Compound & Space group & Method & Remark & Energy of mixing from CdZn2SeTe2 and HgZn2SeTe2 in the P2 structure [meV/atom] \\
\hline
CdHgSe$_{2}$Te$_{4}$Zn$_{4}$ & P2, monoclinic & HISS & doubtful: the cell and its end members may not have kept one structure & -0.005 \\